DFT results

12-cation-layer α-Al2O3(10-10) slab (corundum, R-3c) in vacuum, indexing cell 4.8 Å × 4.8 Å × 13.0 Å, H2O uptake of 2 per 62 Å² per side / r²SCAN on r²SCAN+rVV10 geometries (remark: not checked against measurements) / energy relative to bulk corundum (α phase, R-3c) and isolated H2O at 0 K 205.1 meV per cation